transition-state theory on rev-vdW-DF2//r2SCAN+rVV10 (no better than guessing on published processes) predicts that the initial uptake of MoCl5 after the inhibitor (dimethylamino)trimethylsilane (100 Pa; a full layer wherever it stays) on bare Mo(110) versus bare amorphous Al2O3 (p_precursor = 10 Pa) (remark: this method missed its lab check on sticking probabilities; first steps on ideal surfaces, not a film's selectivity; one patch of a glass that a learned potential made; the limits are for a further step that takes 1 s or no time; this approach missed its lab check on selectivity; uptake on Mo(110) may be too high) has a lower limit of log10 of the uptake rate on Mo(110) over that on bare Al2O3 (250 °C) of 0.1, a lower limit of log10 of the uptake rate on Mo(110) over that on bare Al2O3 (400 °C) of 0.8, a lower limit of log10 of the uptake rate on Mo(110) over that on bare Al2O3 (550 °C) of 0.0, a upper limit of log10 of the uptake rate on Mo(110) over that on bare Al2O3 (250 °C) of 6.7, a upper limit of log10 of the uptake rate on Mo(110) over that on bare Al2O3 (400 °C) of 9.2 and a upper limit of log10 of the uptake rate on Mo(110) over that on bare Al2O3 (550 °C) of 1.1.